{"compound": "methylated amorphous SiO2 (a model of SiOCH), with 2.8 Si-CH3 and 1.4 OH per nm², carrying the product of O-H* + Ru(acac)2(CO)2 → O-Ru(acac)(CO)2* + Hacac", "system": "reaction Ru(acac)(CO)2* + H2 → RuH(CO)2* + Hacac, 1.45 nm² cell, gas at 10 Pa", "method": "transition-state theory on ωB97M-V//r2SCAN+rVV10", "remark": "not checked against measurements; one patch of a glass that a learned potential made; the slab may have a lower form", "activation energy for reaction out of the adsorbed state from the Arrhenius equation at 250 °C [eV]": 0.90, "log10 of the forward rate constant from the adsorbed state (s⁻¹) at 250 °C": 4.0, "log10 of the rate constant of the reverse reaction in s⁻¹ at 250 °C": 2.1, "Ea,des of the gaseous product at 250 °C (Arrhenius) [eV]": 1.43, "log10 of the desorption rate constant of the gaseous product in s⁻¹ at 250 °C": 4.2, "log10 γ (γ = reaction probability per collision) at 250 °C": -7.5}